1. atomic Cl adsorbed on bare rutile SnO2(110), coverage 0.78 per nm²: r2SCAN+rVV10 shortest bond from adsorbate Cl to surface Sn 2.48 Å
2. amorphous InGaZnO4 with a low mass density of 4.75 g cm⁻³, In atom (bonded to 4 O and 1 H; to 5 O without the defect; 2.07 Å from the defect) at an O vacancy holding two H (charge 0; as two H on metals; the missing O was bonded to 2 In, 1 Ga and 1 Zn; nearest metals Zn at 2.0 Å, Ga at 2.4 Å, In at 2.5 Å, In at 2.5 Å and Ga at 3.3 Å): LAK on r2SCAN geometries (remark: such values missed their lab check, which had only other elements; a learned potential made the glass) quadrupole coupling C_Q of ¹¹⁵In 308 MHz
3. Al–Rb pair (neutral atoms, isolated), lowest electronic state found, relative to the separate atoms: scalar-relativistic CCSD(T) (remark: not checked against measurements) interaction energy (0.25 Å apart) 5683.3 eV, interaction energy (0.3 Å apart) 3702.3 eV, interaction energy (0.35 Å apart) 2528.2 eV, interaction energy (0.4 Å apart) 1805.0 eV, interaction energy (0.45 Å apart) 1336.8 eV, interaction energy (0.5 Å apart) 1009.5 eV
4. surface reaction MoF5* + SiI3* ⟶ MoF4* + SiFI3* on the Si-terminated Mo3Si(110) slab: harmonic transition-state theory on r2SCAN+rVV10//rev-vdW-DF2 (remark: the same calculation in rev-vdW-DF2 missed its lab check on barriers; a bond is so stretched that an adsorbate may be little more than its pieces) log10 of the backward rate constant in s⁻¹ (300 °C, per site at unit coverages) -4.1
5. atomic P adsorbed on Mo(110): rev-vdW-DF2 shortest bond from adsorbate P to surface Mo 2.38 Å
6. clean Si(001)-2×1, band of the As-H stretch of AsH2 bonded to Si (the lower in wavenumber of 2 such; one mode per cell) at the reacting site after the step AsH3(g) → AsH2* + H* (at neighbouring atoms of two dimers in one row (bare Si and bare Ge)), 2.4 nm² cell: GGA-PBEsol (remark: the product may have lower forms) harmonic wavenumber 2026 cm-1
7. amorphous In-Zn mixed oxide with a molar In-to-Zn ratio of 1:3, Zn atom (neighbours O at 1.89, 1.98, 2.03 and 2.06 Å; H at 1.98 Å; nearest metal Zn at 2.95 Å; 1.98 Å from the defect) at interstitial H (charge 0; as H on metal; nearest metals Zn at 1.8 Å, Zn at 2.0 Å, In at 2.3 Å, In at 3.0 Å and Zn at 3.1 Å): r²SCAN (remark: a learned potential made the glass; the structure isn't a minimum in HSE06; this form is never the stable one in HSE06) net s spin on the atom (in its PAW sphere) -0.007 electrons, net p spin on the atom (in its PAW sphere) -0.001 electrons, net d spin on the atom (in its PAW sphere) 0.030 electrons
8. tetragonal GeSi3 (P-4m2), C interstitial defect, an ordered alloy: HSE (remark: a lower state may be missing; this method missed its lab check on levels) zero phonon line (electron capture at charge +1) 0.75 eV, relaxation energy (electron capture at charge +1) 0.10 eV, mean phonon energy (electron capture at charge +1) 57 meV, lower bound on the Huang Rhys factor (electron capture at charge +1) 1.7, classical barrier to nonradiative capture (electron capture at charge +1) 1.09 eV, emission peak if radiative (electron capture at charge +1) 0.65 eV
9. gaseous (diethylamino)silane (SiH3(NEt2)), C atom (bonded to 3 H and C; one of 2 alike), isolated molecule: RPBE ΔSCF on r2SCAN+rVV10 geometries core-level C 1s binding energy (from the vacuum level, calibrated to one measured line) 290.44 eV, core-level C 1s binding-energy shift (relative to C bonded to 4 H in gaseous CH4) -0.40 eV
10. a-In–Ga–Zn–O with cation ratio In:Ga:Zn = 1:1:2, Ga atom (bonded to 4 O; 3.80 Å from the defect) at an O vacancy holding two H (charge +2; as one H on metal and a hydroxyl; the missing O was bonded to 1 In and 3 Zn; nearest metals Zn at 2.0 Å, Zn at 2.0 Å, In at 2.1 Å, Zn at 2.4 Å and Zn at 3.6 Å): LAK on r2SCAN geometries (remark: such values missed their lab check; a learned potential made the glass) quadrupole coupling C_Q of ⁷¹Ga -14.5 MHz
11. gas-phase dissociative electron attachment e⁻ + SiEtCl → SiCl⁻ + C2H5: CCSD(T)//ωB97X-D3(BJ) (remark: not checked against measurements) thermochemical threshold energy at 0 K 1.73 eV
12. the reaction SiH2OC(CH3)(CHC(CH3)(O))* → acac* + SiH2* on Ru(10-11), acac: acetylacetonate: harmonic transition-state theory on rev-vdW-DF2 (remark: this method missed its lab check on barriers; the barrier may be too low, as DFT didn't follow the whole path; a reactant or product has no intact minimum) log10 of the backward rate constant in s⁻¹ (300 °C, per site at unit coverages) 6.3
13. gaseous SiBr3I⁻, doublet, anion of: tribromoiodosilane: ωB97X-D3(BJ) shortest Si-Br distance (center to ligand) 2.275 Å, longest Si-Br distance (center to ligand) 2.382 Å, Si-I distance 2.695 Å, smallest Br-Si-Br angle 100 degrees, largest Br-Si-Br angle 103 degrees, smallest Br-Si-I angle 100 degrees
14. Au ad-cluster of 5 atoms on Rh(111), unreacted with the surface: RPBE (remark: the same calculation in r2SCAN+rVV10 missed its lab check; a larger cell may hold a lower, longer shape) energy of the heaped or upright form less the flat-lying form 0.37 eV
15. (023) TB in C54 TiSi2, with a the shortest axis and c the longest: GGA-PBEsol (remark: not checked against measurements) work of separation 3.04 J/m²
16. gaseous WF6, name: tungsten hexafluoride: ωB97M-V//ωB97X-D3(BJ) change in the cation's energy on relaxing from the neutral's geometry -1.74 eV, change in the anion's energy on relaxing from the neutral's geometry -0.48 eV
17. •N≡Ga3 center near the SiO2 interface with polar Al0.25Ga0.75N surfaces, 0.9 Å into the Al0.25Ga0.75N from interface 2, the N face, (000-1), of Al0.25Ga0.75N against SiO2, total charge 0, reaction: N• + H2 → N-H + H: LC-ωPBE (remark: one path at one site in one model; not checked against measurements) reaction energy (final less initial state) -0.52 eV
18. gaseous Mo(NtBu)Br, name: bromo(tert-butylimido)molybdenum: binary-encounter-Bethe (BEB) theory on Hartree-Fock orbitals with an ωB97M-V threshold (remark: not checked against measurements; Hartree-Fock's electronic state may differ from DFT's) total electron-impact ionization cross section at 50 eV 19.6 Å², total electron-impact ionization cross section at 70 eV 20.6 Å², total electron-impact ionization cross section at 100 eV 20.0 Å², total electron-impact ionization cross section at 200 eV 15.8 Å², total electron-impact ionization cross section at 500 eV 9.21 Å², total electron-impact ionization cross section at 1000 eV 5.58 Å²
19. clean monoclinic HfO2(-111) surface, one impact of a neutral 50 eV Ar atom, incident along the normal, aimed at a point 0.1 Å from the highest atom, which is O, on a line that passes 0.10 Å from O at the top and 1.82 Å from Hf 0.9 Å below the top, slab at 0 K: r2SCAN molecular dynamics (remark: one trajectory, not a mean) greatest depth of the Ar (below the host's highest atom, negative above it) 0.05 Å, closest approach of the projectile to any Hf atom 2.13 Å, closest approach of the projectile to any O atom 1.30 Å, greatest recoil energy of any of the slab's O atoms 20.25 eV, greatest recoil energy of any of the slab's Hf atoms 4.82 eV
20. a-Ta2O5 with an OH site density of 4.7 sites/nm², reaction O-H* + HfCp(NMe2)3 → O-Hf(C5H5)(NMe2)2* + HNMe2 (HfCp(NMe2)3 = (cyclopentadienyl)tris(dimethylamido)hafnium), 1.27 nm² cell, gas at 10 Pa: transition-state theory on rev-vdW-DF2//r2SCAN+rVV10 (remark: not checked against measurements; an upper limit; one patch of a glass that a learned potential made; the slab has a lower form) Arrhenius activation energy of desorption of the gaseous product (250 °C) 0.67 eV, log10 of the rate constant of desorption of the gaseous product in s⁻¹ (250 °C) 12.3
21. OH adsorbed on β-Si3N4(0001) with 6.0 NH2 and 6.0 NH per nm², coverage 0.67 per nm², intact: r2SCAN+rVV10 (remark: not checked against measurements; a self-trapped state could be lower; the gap nearly closes, so it's sensitive to the cell and method) adsorption energy (negative if bound) -0.85 eV
22. (001)-(2×1) surface of Ge0.875Sn0.125 strained to germanium (−1.9%), hydrogen-terminated away from the reaction site, reaction SiHCl3(g) → SiHCl2* + Cl* (dissociative adsorption) at the two atoms of one dimer (bare Ge and bare Ge), 2.56 nm² cell: transition-state theory on RPBE//r2SCAN+rVV10 (remark: r2SCAN+rVV10 missed its lab check on barriers; a barrierless path may exist; one random arrangement of the alloy) log10 of the rate of crossing the barrier in s⁻¹ (from the gas at 1 Torr, per free site, 300 °C) -6.5, log10 of the rate of crossing the barrier in s⁻¹ (from the gas at 1 Torr, per free site, 400 °C) -5.4, log10 of the rate of crossing the barrier in s⁻¹ (from the gas at 1 Torr, per free site, 500 °C) -4.6
23. Ni(111) surface with an ethylcyclopentadienyl adlayer, 0.85 nm² cell: r2SCAN+rVV10//rev-vdW-DF2 (remark: not checked against measurements; a forced packing, past saturation) mean formation energy per adsorbate (4.7 per nm², against CH4(g) and H2(g)) 7.39 eV
24. the reactant complex of the gas-phase protolysis AlF3 + HCOOH → Al(HCOO)F2 + HF, singlet: PW6B95-D3(BJ)//ωB97X-D3(BJ) (remark: not checked against measurements) enthalpy at 298 K relative to the separated reactants -158.7 kJ/mol